4H-carborundum, sulfur–boron defect pair (S_C–B_Si), 4H polytype, +1 charge state, Si site with 4 C neighbors at 1.88–1.89 Å and C site with 4 Si neighbors at 1.88–1.90 Å by r²SCAN (remark: such values missed their lab check) → C 1s binding-energy shift from the defect-free crystal in the initial-state approximation (average of 3 atoms 2.1 Å from the defect center) 0.40 eV, C 1s E_B(defective) − E_B(pristine) in the initial-state picture for an atom 3.3 Å from the defect centre 0.55 eV, C 1s binding-energy shift from the defect-free crystal in the initial-state approximation (average of 2 atoms 3.9 Å from the defect center) 0.57 eV, C 1s binding-energy shift from the defect-free crystal in the initial-state approximation (average of 2 atoms 4.1 Å from the defect center) 0.60 eV